| Formula | Symmetry | Functional | Largest persistent d-electron local moment in the paramagnet [μB] | Instantaneous d-shell moment (maximum over sites) [μB] | Quasi-particle mass in units of the bare band mass |
|---|---|---|---|---|---|
| ReMo3Se8 | P-6m2 | PBEsol+DMFT | 0.034 | 1.757 | 1.007 |